Computed values

Task: estimate the PBE result for AlTiTaO6 (#43).
Answer: volume 12 Å³/atom

Task: estimate the r2SCAN+U result for NaMn2F5 (Cmcm).
Answer: calculated least direct gap 3.63 eV

Task: estimate the r2SCAN+rVV10 with independent particles and HSE06's gap, at 589 nm result for BaAl2Se4 (#97) (gap: HSE06, wavelength: 589, thickness: 500).
Answer: refractive index at 589 nm, if that lies below the direct gap 2.31 and birefringence at 589 nm, if that lies below the direct gap 0.082

Q: What does PBE give for TbScO3 (terbium scandate) (#62)?
A: The formation energy is -3.5 eV/atom.

Q: What does r2SCAN give for NaPdGe (#198)?
A: The formation energy is -0.2 eV/atom.

Task: estimate the r2SCAN result for Li7Si2O6(AsO4) (Pmn21).
Answer: density 2.83 g/cm³, energy above competing phases 6 meV/atom and cohesive energy 5.05 eV/atom

Task: estimate the r2SCAN result for O'3-NaNiO2 (C2/m).
Answer: calculated least direct gap 0.63 eV

Measurements on LiBF4 (P3121) find a density of 1.967 g/cm³.
Q: What does r2SCAN+rVV10 give for LiBF4 (R-3)?
A: The density is 1.99 g/cm³ and the cohesive energy is 5.08 eV/atom.